Crystal; Symmetry; Case; Method; Remark; Result
stannite Cu2CdSnSe4; -; -; HISS; -; theoretical gap between filled and empty levels 1.194 eV
rhombohedral Al5PAsSb3; No. 160; Ge dopant on an Al site (GeAl) (next to 3 P and 1 Sb), sublattice concentration 1/20; hybrid DFT (HSE06); -; theoretical gap between filled and empty levels 0.000 eV
Sn5Ge4Si3; Pm; neutral Si vacancy (next to 4 Sn), 24-atom cell; hybrid DFT (HSE06); -; theoretical gap between filled and empty levels 0.000 eV
cubic Mg2Ge; -; Ag dopant on a Mg site (AgMg), sublattice concentration 1/16; DFT (LDA); -; theoretical gap between filled and empty levels 0.000 eV
SnS2; I41/amd; Ge substituting for S, 1 in 16; r2SCAN+rVV10; doubtful: the moment doesn't fit the electron count, so bands are partly filled on this k-mesh; theoretical gap between filled and empty levels 0.000 eV
orthorhombic Rb2Mn3S4; No. 72; neutral O in an interstitial position (O_i), supercell size: 36 atoms; PBEsol0; not the ground state; "theoretical gap between filled and empty levels 2.243 eV; net spin moment of the cell 60 μB; largest spin moment on one atom 4.480 μB"
monoclinic In3P2As; No. 6; Sb dopant on a P site (SbP) (site 3 of 4), x_Sb = 25%; B1WC; doubtful: the run may have ended in a false, metastable or unconverged electronic or spin state; theoretical gap between filled and empty levels 0.136 eV
orthorhombic PbSn3Te4; No. 65; Sb dopant on a Te site (SbTe) (next to 2 Pb and 4 Sn), sublattice concentration 1/16; SOGGA; -; theoretical gap between filled and empty levels 0.000 eV
rhombohedral ScInN2; No. 160; Ge dopant on a N site (GeN) (site 1 of 8), sublattice concentration 1/24; GAM; -; theoretical gap between filled and empty levels 0.000 eV
trigonal CsNaPbF6; No. 149; neutral F self-interstitial (F_i), supercell size: 27 atoms; AM05; -; theoretical gap between filled and empty levels 1.302 eV
tetragonal In6P2As3Sb; No. 115; neutral In-on-As antisite (InAs) (site 2 of 2), supercell size: 24 atoms; hybrid DFT (HSE06); doubtful: a hybrid seldom loses a moment, so this one has probably kept a false state from its start; "theoretical gap between filled and empty levels 0.000 eV; net spin moment of the cell 0.000 μB; largest spin moment on one atom 0.000 μB"
trigonal W3MoSeTe7; No. 156; neutral Se-on-W antisite (SeW) (site 1 of 3), supercell size: 36 atoms; DFT (r2SCAN); -; theoretical gap between filled and empty levels 0.000 eV